DFT results

YFeSi (P4/nmm) was studied in r2SCAN+SOC, where its density of states within about 0.2 eV of the Fermi level equals 0.751 states/eV per atom.
Within r2SCAN+D3(BJ)-ATM, monoclinic BiAu2Ca4P (P2/m) is found to have a volume of 24 Å³/atom.
Within rev-vdW-DF2, orthorhombic Pt3KCsSe4 (Fmm2) (remark: doubtful: it relaxed to a cell whose proportions differ from the given one's by over 8%) is found to have a volume of 28 Å³/atom.
orthorhombic GaCuC4P2N2 (Cmm2) was studied in HSE06 (remark: doubtful: it includes the strain energy of another functional's geometry), where its energy of mixing from CuGaC4N4 and CuGaC4P4 in the P-43m structure equals -39.79 meV/atom.
hexagonal Zr2Se (P6_3/mmc) was studied in r2SCAN (remark: without LO-TO splitting), where its highest zone-center phonon equals 243 cm-1.
monoclinic La2Gd2O3N (Pm) was studied in PBEsol, where its mean distance from O to its 6 nearest neighbours equals 2.506 Å and its mean distance from N to its 6 nearest neighbours equals 2.477 Å.
Within r2SCAN, SrFe2S4 (I4/m) (on the lattice of BaFe2S4) is found to have a theoretical smallest direct gap of 1.574 eV.
tetragonal Al2GaP2Sb (I-4m2) was studied in PBEsol (remark: without LO-TO splitting), where its highest zone-center phonon equals 412 cm-1.
Within r2SCAN, monoclinic LaSrO4 (Cm) (remark: doubtful: a missing or small moment may come from starting with too little spin, or none; without LO-TO splitting) is found to have a highest zone-center phonon of 1025 cm-1.
Within HISS, monoclinic Ag4KCsRb2S4 (C2/m) is found to have a theoretical band gap of 1.8 eV.
TaMnIr2 (I-4m2) was studied in r2SCAN (remark: not the ground state), where its density of states within about 0.2 eV of the Fermi level equals 0.789 states/eV per atom, its mean Fermi velocity equals 3.007 10⁵ m/s, its spin polarisation near the Fermi level equals 24.37 % and its largest spin moment on one atom equals 3.573 μB.
Within r2SCAN, rhombohedral Ga5N4As (R3m) is found to have a volume of 13 Å³/atom.
cubic perovskite barium zirconate (sheared by +3% between the [110] and [001] axes) was studied in PET-MAD-S 1.6 (machine-learned potential), where its energy relative to the unstrained cell equals 3.622 meV/atom and its shear stress equals 2.611 GPa.
Within PBEsol, rhombohedral InAlAsSb (R3m) is found to have a lowest optical phonon at the zone centre (negative if imaginary) of 44.16 cm⁻¹, a mean lattice thermal conductivity at 300 K of 16.31 W/(m K), a lattice thermal conductivity across the c axis at 300 K of 17.37 W/(m K), a lattice thermal conductivity along the c axis at 300 K of 14.19 W/(m K) and a mean lattice thermal conductivity at 300 K with a single isotope of each element of 16.41 W/(m K).
orthorhombic NiIrSi2 (Pmc2_1) was studied in HSE06, where its theoretical band gap equals 0.0 eV.
Within PBEsol+SOC, hexagonal AlNbMn (P6_3/mmc) is found to have a magnetic moment of 0.8 μB/atom.
monoclinic BaO4 (P2/m) (in the unit cell of CaO4) was studied in rVV10, where its lowest optical phonon at the zone centre (negative if imaginary) equals -180.1 cm⁻¹.
Within PET-MAD-S 1.6 (machine-learned potential), trigonal Cd4Sn2SeTe5 (P3m1) (in the unit cell of Sn2Ge4SeTe5) (remark: without LO-TO splitting) is found to have a highest zone-center phonon of 135 cm-1.
Within OFR2, hexagonal In2RuZr6 (P-62m) (remark: doubtful: it includes the strain energy of another functional's geometry) is found to have a formation energy of -0.3 eV/atom.
Within r2SCAN+SOC, tetragonal InAg5 (P4/mmm) is found to have a formation energy of 0.0 eV/atom.
Within r2SCAN, orthorhombic ruthenium monosilicide (Pnma) is found to have a density of states within about 0.2 eV of the Fermi level of 0.647 states/eV per atom.
Within HSE06, orthorhombic PTO (Imma) is found to have a theoretical smallest direct gap of 3.219 eV.
Within MS-PBEl, cubic CaBa (Pm-3m) is found to have a volume of 57 Å³/atom.
Within r2SCAN+D3(BJ), ZnIn2GeO6 (R3) is found to have an electron effective mass of 0.22 m_e.